Simulation summary

Q: What does r2SCAN give for Al substituting for Ni at the Σ9 (221)[1-10] symmetric tilt grain boundary in CsCl-type NiAl (substituting on the most compressed Ni site, one antisite atom per 0.74 nm²) (remark: not checked against measurements)?
A: The solute binding energy relative to a substitutional site in bulk NiAl, negative if bound is -1.22 eV.